Crystal & Theory & Remark & dTS(ad–Ta), shortest, lowest-barrier hop [Å] & Transition-state height above the clean surface's topmost atom, for the lowest-barrier hop [Å] & q_Bader at the saddle point of the easiest hop [e] & Unsigned Hirshfeld spin moment of the adatom in the transition state for the easiest hop [μ_B] \\
\hline
a single Si adatom on bare θ-TaN(0001), ending in Ta & rev-vdW-DF2 & - & 2.53 & 1.97 & -0.62 & 0.00 \\
isolated Ru adatom on Ta(110) whose top layer contains Ga at a fraction of 1/4 & r2SCAN+rVV10 & the added element's arrangement is assumed & 2.35 & 1.73 & -0.79 & 0.00 \\